Computed values

formula & case & method & remark & transition level above valence band of 4H-SiC (+2/+1) [eV] \\
\hline
near-interface V_Si-H defect at SiO$_{2}$ on the polar faces of 4H-SiC & interface 1 (SiO$_{2}$ on the silicon face, (0001), of 4H-SiC), 0.7 Å into the 4H-SiC & r²SCAN & one site in one model; a metastable level in HSE06; the passivant doesn't stay bonded at the defect; the defect moves or rebonds away from this site; includes a wider rearrangement of the stack; its depth differs with its charge; a broken-symmetry spin state; the same calculation in HSE06 missed its lab check & 0.54 \\